DFT results

Within PBEsol on HSE06 geometries, Cd on Ga's site next to Mn on Ga's site in wurtzite GaN (P63mc) (charge 0, spin 3/2, about Cs symmetry, nucleus: Ga with 4 N at 1.94 to 1.97 Å, 3.17 Å from the atom with the most spin, mean of 2 alike) is found to have a quadrupole coupling eQVzz/h of ⁶⁹Ga of 7.71 MHz and a net spin on the atom (in its Voronoi cell) of 0.008 electrons.